Simulation summary

Crystal; Space group; Case; Theory; Result
NaBa2O6I; Fm-3m; -; HSE06; calculated lowest direct band-gap energy E_dir 4.562 eV
Au6Sn2Bi3Sb; Amm2; +0.8% uniaxial strain along [001]; HSE06; "density of electronic states g(E) within roughly 0.4 eV on either side of the Fermi level 0.349 states/eV per atom; total energy per atom referenced to zero strain 0.399 meV per atom; uniaxial stress (tension positive) 0.749 GPa"